DFT results

[transition-state theory on PBEsol] single Ru adatom on a pseudomorphic Mo bilayer on Ru(0001) (remark: not checked against measurements; the search for paths was incomplete; a lower route may have been missed; the adatom is partly embedded, or the surface buckles under it; the added element's arrangement is assumed; the prefactor is assumed, and may be tenfold off): hopping rate per path in the second easiest direction at 25 °C = 4.4e+06 s⁻¹, hopping rate per path in the second easiest direction at 100 °C = 9.4e+07 s⁻¹, hopping rate per path in the second easiest direction at 250 °C = 3.4e+09 s⁻¹, hopping rate per path in the second easiest direction at 400 °C = 2.6e+10 s⁻¹